Calculated properties

We ran DFT-r2SCAN on In₂Au₄Ge (space group P-1, #2) and found that its ρλ product along the least favorable axis is 18.5 ×10⁻¹⁶ Ω m².
When LaCo9Si4 (space group I4/mcm) is calculated with DFT-r2SCAN, the ρλ product along the least favorable axis is 29.7 ×10⁻¹⁶ Ω m² and the current spin polarisation P is 95 %.
We ran DFT-r2SCAN on SnInYLa (space group Amm2, #38) and found that its ρλ product along the least favorable axis is 52.6 ×10⁻¹⁶ Ω m² and its current spin polarisation P is 35 %.
We ran DFT-r2SCAN on Rh₄TiMg₃ (space group R-3m, #166) and found that its ρλ product along the least favorable axis is 12.6 ×10⁻¹⁶ Ω m².
When LuRhIn (space group Pnma) is calculated with DFT-r2SCAN, the ρλ product along the least favorable axis is 42.3 ×10⁻¹⁶ Ω m².
We ran DFT-r2SCAN on Ca6Au5Ge (space group Cmmm) and found that its ρλ product along the least favorable axis is 17.8 ×10⁻¹⁶ Ω m².
When Mg6RhBi2 (space group P-62m) is calculated with DFT-r2SCAN, the ρλ product along the least favorable axis is 19.1 ×10⁻¹⁶ Ω m².
When PdTh₆Sb₂ (space group P-62m, #189) is calculated with r²SCAN+rVV10, the ρλ product along the least favorable axis is 30.1 ×10⁻¹⁶ Ω m².